Computed values

Task: estimate the DFT (r2SCAN) result for In3Ga (Imm2).
Answer: nearest neighbours (In–Ga) 2.98 Å

Q: What does DFT (r2SCAN) give for Al2Co3Mn (P4/mmm)?
A: The nearest neighbours (Co–Al) is 2.44 Å and the nearest neighbours (Mn–Co) is 2.47 Å.

Q: What does DFT (r2SCAN) give for Ca2Ag2Sn3 (Cmcm)?
A: The nearest neighbours (Ag–Sn) is 2.77 Å, the nearest neighbours (Ca–Ag) is 3.31 Å and the nearest neighbours (Ca–Sn) is 3.33 Å.

Q: What does r2SCAN+rVV10 give for Br6CsSnY (P312)?
A: The nearest neighbours (Y–Br) is 2.80 Å, the nearest neighbours (Sn–Br) is 2.97 Å and the nearest neighbours (Cs–Br) is 3.55 Å.

Q: What does DFT (r2SCAN) give for AlAu2Cu (P4/mmm)?
A: The nearest neighbours (Au–Al) is 2.71 Å and the nearest neighbours (Au–Cu) is 2.71 Å.

Q: What does DFT (r2SCAN) give for In2SbTi8 (C2/m)?
A: The nearest neighbours (Ti–Ti) is 2.81 Å, the nearest neighbours (Ti–Sb) is 2.85 Å and the nearest neighbours (Ti–In) is 2.88 Å.

Q: What does r2SCAN+rVV10 give for BaAu4SnSb2 (P4/mmm)?
A: The nearest neighbours (Au–Sb) is 2.75 Å, the nearest neighbours (Au–Sn) is 2.85 Å and the nearest neighbours (Ba–Au) is 3.65 Å.

Q: What does DFT (r2SCAN) give for LaNi4Cu (P-6m2)?
A: The nearest neighbours (Ni–Cu) is 2.44 Å, the nearest neighbours (Ni–Ni) is 2.44 Å and the nearest neighbours (La–Cu) is 2.89 Å.

Q: What does r2SCAN+rVV10 give for C15H26O3S (P1)?
A: The nearest neighbours (H–O) is 0.97 Å, the nearest neighbours (C–H) is 1.09 Å, the nearest neighbours (C–O) is 1.43 Å and the nearest neighbours (O–S) is 1.52 Å.

Task: estimate the DFT (r2SCAN) result for P2SeY3 (I4/mmm).
Answer: nearest neighbours (Y–P) 2.80 Å and nearest neighbours (Y–Se) 2.85 Å

Q: What does DFT (r2SCAN) give for La6O12Zr (R-3)?
A: The nearest neighbours (Zr–O) is 2.14 Å and the nearest neighbours (La–O) is 2.38 Å.

Q: What does DFT (r2SCAN) give for Eu2LiSi3 (C2/m)?
A: The nearest neighbours (Si–Si) is 2.34 Å, the nearest neighbours (Li–Si) is 2.53 Å, the nearest neighbours (Li–Eu) is 3.06 Å and the nearest neighbours (Eu–Si) is 3.14 Å.

Task: estimate the DFT (r2SCAN) result for Al2SZr4 (C2/m).
Answer: nearest neighbours (Zr–S) 2.49 Å and nearest neighbours (Al–Al) 2.55 Å

Q: What does DFT (r2SCAN) give for Sc3Sn (Pmmn)?
A: The nearest neighbours (Sc–Sc) is 3.03 Å and the nearest neighbours (Sc–Sn) is 3.08 Å.

Task: estimate the r2SCAN+rVV10 result for NdPuRb2Te4 (P2/m).
Answer: nearest neighbours (Pu–Te) 3.17 Å, nearest neighbours (Nd–Te) 3.18 Å and nearest neighbours (Rb–Te) 3.62 Å

Q: What does DFT (r2SCAN) give for Bi2Na2OSc2 (I4/mmm)?
A: The nearest neighbours (Sc–O) is 2.22 Å, the nearest neighbours (Na–O) is 2.93 Å and the nearest neighbours (Sc–Bi) is 3.06 Å.

Q: What does r2SCAN+rVV10 give for C4H8N3O3P (P21)?
A: The nearest neighbours (H–O) is 1.01 Å, the nearest neighbours (H–N) is 1.02 Å, the nearest neighbours (C–H) is 1.08 Å, the nearest neighbours (C–N) is 1.32 Å, the nearest neighbours (H–P) is 1.40 Å and the nearest neighbours (P–O) is 1.51 Å.

Task: estimate the DFT (r2SCAN) result for Au4Ga7Y3 (C2/m).
Answer: nearest neighbours (Au–Ga) 2.53 Å, nearest neighbours (Y–Ga) 3.06 Å and nearest neighbours (Y–Au) 3.16 Å

Task: estimate the r2SCAN+rVV10 result for C2H10MgN8O4 (P21/c).
Answer: nearest neighbours (O–H) 0.98 Å, nearest neighbours (C–H) 1.08 Å, nearest neighbours (N–N) 1.30 Å, nearest neighbours (C–N) 1.33 Å and nearest neighbours (Mg–O) 2.05 Å

Task: estimate the DFT (r2SCAN) result for GeTa3 (I-4).
Answer: nearest neighbours (Ta–Ge) 2.62 Å

Q: What does DFT (r2SCAN) give for C4CoLiO4 (P-43m)?
A: The nearest neighbours (C–O) is 1.16 Å, the nearest neighbours (Co–C) is 1.73 Å and the nearest neighbours (Li–O) is 1.92 Å.

Task: estimate the DFT (r2SCAN) result for ordered ZrGe0.25Si0.75 (Pm).
Answer: nearest neighbours (Si–Si) 2.47 Å, nearest neighbours (Ge–Si) 2.54 Å and nearest neighbours (Zr–Si) 2.73 Å

Q: What does DFT (r2SCAN) give for LaPd2 (Cmcm)?
A: The nearest neighbours (Pd–Pd) is 2.83 Å and the nearest neighbours (La–Pd) is 2.92 Å.

Q: What does DFT (r2SCAN) give for AlO6RuSr2 (R-3m)?
A: The nearest neighbours (Al–O) is 1.89 Å, the nearest neighbours (Ru–O) is 1.91 Å and the nearest neighbours (Sr–O) is 2.64 Å.